First-principles data

When I(S) in TaSnSSe3 (P3m1, #156) (1 of 4 replaced) is calculated with rev-vdW-DF2 (remark: doubtful: the average over energy may be far from the value at the Fermi level itself, and can even change the other way), the density of states within about 0.4 eV of the Fermi level is 0.336 states/eV per atom.
We ran PET-MAD-S 1.6 (machine-learned potential) on SrNiS3 (strontium nickel sulfide) (P63/mmc, #194) (remark: doubtful: the cell is unstable against strain in DFT) and found that its elastic constant C11 is 89.25 GPa, its elastic constant C12 is 46.12 GPa, its elastic constant C13 is 21.58 GPa, its elastic constant C33 is 99.55 GPa and its elastic constant C44 is -15.02 GPa.